BiIn5Au6 (R32, No. 155) by HSE -> volume 23.0 Å^3/atom